Computed values

formula; case; method; remark; intensity-weighted centroid of the harmonic frequencies [cm^-1]
alpha-cristobalite SiO2 (101) surface carrying 4.9 × 10¹⁴ single silanols/cm²; "band of the Si-O stretch of OH bonded to Si (mixed with the motion of the slab's own bonds; bend of OH bonded to Si; the higher in wavenumber of 2 such; 2 modes per cell) at the reacting site after the step O-MoCl4* + N2H4 → O-MoCl3(NHNH2)* + HCl (earlier: MoCl5 binds at O-H and loses Cl as HCl), 1.6 nm² per periodic cell"; DFT (PBEsol); "such values missed their lab check in r2SCAN+rVV10; the product may have lower forms"; 976